First-principles data

Compound, Space group, Case, Method, Remark, Result, experiment
Pt2NiZn, I4/mmm, "(100) surface, 3.9 Å film", r2SCAN meta-GGA, -, net spin moment 0.33 μB per atom, -
Y3Pd2Sn3 intermetallic, P-62m, "(10-10) surface, 13.1 Å thick layer", r²SCAN+SOC, doubtful: it includes the strain energy of another functional's geometry, surface formation energy 1.33 J/m2, -
CrFe2PtPd2 intermetallic, C2/m, -, PBEsol+DMFT, -, maximum dynamically screened moment of a d shell in the paramagnetic state 3.839 μB; largest instantaneous d-electron local moment 4.018 μB, -
Al2Te2BrI, Cm, "Bi substituting for Te (site 1 of 2), 1 in 12", r²SCAN+D3(BJ), doubtful, ΔE_sub 2.28 eV, -
indium aluminum phosphide (In2AlP3), Cmc2_1, "(110) surface, 4.0 Å thick layer", HSE06 hybrid DFT, -, surface formation energy 0.55 J/m2, -
Rb6TeSe5, P31m, -, HSE06 hybrid DFT, -, formation energy per atom -1.02 eV atom⁻¹, -
copper nickel oxide (Cu2NiO3), Pmmn, "(100) surface, 3.9 Å thick layer", r2SCAN meta-GGA, not the ground state, electron affinity 4.75 eV, -
ordered Cd0.2Zn0.8S0.6Te0.4, Imm2, "(010) surface, 4.1 Å thick layer", HISS+SOC, -, theoretical band gap Eg 2.57 eV, -
antifluorite Na2Se, Fm-3m, "P on the Se site, 1 out of 8", r2SCAN meta-GGA, -, lattice parameter along the a axis 6.771 Å; avg. dopant–NN distance (8 neighbors) 2.931 Å; lattice volume change on a per-atom basis 0.203 %, -
AlB5P5As, Pm, "neutral P vacancy (site 3 of 5), 24-atom cell, from the pure elements", HSE06 hybrid DFT, doubtful: it includes the strain energy of another functional's geometry, E_f 4.49 eV, -
barium strontium platinum oxide (BaSrPtO3), C2/m, "Se on the O site (site 2 of 3), 1 out of 18", DFT (PBEsol), -, ΔE_sub 2.73 eV, -
NiBi2 intermetallic, Pa-3, "(110) surface, 9.2 Å thick layer", vdW-DF3-opt1, -, electronic DOS in a window of about ±0.4 eV centered on the Fermi energy 0.611 states/eV per atom, -
Pt5NiCu4 intermetallic, P4/mmm, -, DFT (PBEsol), -, lattice parameter along the a axis 2.722 Å; c 17.80 Å; mass density 16.23 g/cm³; mean nearest-neighbour (NN) spacing 2.614 Å; min. internuclear distance 2.588 Å, -
SrFeO6I, P312, "(11-20) surface, 7.8 Å thick layer", HSE06 hybrid DFT, not the ground state, electron affinity 5.47 eV, -
Hf9Zr3N5F, Cm, intermediate defect pair, r2SCAN meta-GGA, -, lattice parameter along the a axis 11.83 Å; b-axis length 9.750 Å; c 11.25 Å; minimum distance between the two fluorine atoms 5.173 Å, -
titanium vanadium indium carbide (TiVInC), P6_3mc, -, N12, doubtful: it includes the strain energy of another functional's geometry, formation energy per atom -0.56 eV atom⁻¹, -
ordered ZnS0.6Se0.4, Imm2, "(100) surface, 7.7 Å thick layer", Stillinger-Weber (force field), -, surface formation energy 1.07 J/m2, -
potassium barium niobium oxide (KBa3Nb4O12), P4/mmm, "neutral Nb vacancy, 40-atom cell, chemical potentials of the pure elements", vdW-DF-cx, doubtful: it includes the strain energy of another functional's geometry, E_f 4.38 eV, -
Zr2FeIn intermetallic, P4/mmm, "(110) surface, 11.1 Å thick layer", HSE06 hybrid DFT, doubtful: it includes the strain energy of another functional's geometry, surface formation energy 1.55 J/m2, -
K2H6SnO6, R-3, "neutral Sn vacancy, 60-atom cell", M06-SX, -, theoretical largest eigenvalue gap in the neighborhood of the Fermi level 4.671 eV; theoretical gap between the highest occupied and lowest unoccupied levels 4.671 eV, -
Sc4PdPt17Bi2 intermetallic, I4mm, -, r2SCAN meta-GGA, -, lattice parameter along the a axis 5.672 Å; c 24.41 Å, -
Pt2Si, I4/mmm, "Co substituting for Pt, 1 in 16", r²SCAN+rVV10, doubtful: the cell's symmetry or starting geometry may have kept it from a lower structure, ΔE_sub 0.88 eV, -
zirconium titanium niobium nitride (Zr2Ti3NbN6), P3m1, "neutral Nb on the Zr site (site 2 of 2), 48-atom cell, chemical potentials of the pure elements", r2SCAN meta-GGA, -, E_f 1.26 eV, -
sodium vanadium bromide (Na3VBr6), C2, "(100) surface, 6.7 Å thick layer", r2SCAN meta-GGA, "doubtful: the cells may differ in a second way, such as a distortion that only some of them made, so their differences needn't come from the stated change", film thickness (nucleus to nucleus) 7.514 Å, -
ordered AlAs0.25Sb0.75, P3m1, -, MACE-MPA-0 (machine-learned potential), -, modulus of rigidity (Hill average) 25.57 GPa; isotropic Young's modulus in the Voigt–Reuss–Hill (VRH) scheme 66.42 GPa; elastic stiffness constant C11 88.60 GPa; elastic stiffness constant C12 39.40 GPa; elastic stiffness constant C13 33.88 GPa; elastic stiffness constant C33 103.5 GPa, -
2H-LiNbS2, -, -, r2SCAN meta-GGA, -, lattice parameter along the a axis 3.367 Å; c 12.90 Å; mass density 4.298 g/cm³; mean nearest-neighbour (NN) spacing 2.514 Å; mean bond length at the S site for 6-fold coordination 2.526 Å, "a = 3.331, c = 12.9 Å"
Pd4Au3Al intermetallic, I4/mmm, -, vdW-DF3-opt2, -, electronic DOS in a window of about ±0.4 eV centered on the Fermi energy 0.340 states/eV per atom, -
WMoSi3C5, R3m, "Ge substituting for C (next to 1 Mo and 3 Si), 1 in 20", r2SCAN meta-GGA, -, ΔE_sub 2.92 eV, -
Ta2CoAl3 intermetallic, P6_3/mmc, "(10-10) surface, 4.4 Å thick layer", r2SCAN meta-GGA, -, net spin moment 0.21 μB per atom, -
Mg6Ir2Ag, P-3m1, "(11-20) surface, 9.1 Å film", r2SCAN meta-GGA, -, electronic DOS in a window of about ±0.2 eV centered on the Fermi energy 0.445 states/eV per atom, -
NiCuAl2 intermetallic, Fm-3m, "(110) surface, 10.3 Å thick layer", DFT (PBEsol), -, work function 4.73 eV, -
Pd2Ni intermetallic, Immm, -, r2SCAN meta-GGA, -, volume per atom 13.7 Å^3/atom, -